DFT results

r²SCAN predicts that a Ga atom (bonded to 5 O; to 4 O without the defect; 2.81 Å from the defect) at an O vacancy holding two H (charge +2; as one H on metal and a hydroxyl; the missing O was bonded to 1 Ga and 2 Zn; nearest metals Ga at 1.8 Å, Zn at 2.5 Å, Zn at 2.8 Å, In at 3.1 Å and Ga at 3.7 Å) in InGaZnO4 (amorphous, low density, 4.75 g/cm³) (remark: such values missed their lab check; a learned potential made the glass; the sign means little, as η is near 1) has a ⁷¹Ga NMR quadrupolar coupling parameter C_Q of -23.1 MHz and a quadrupole asymmetry parameter η of 0.98.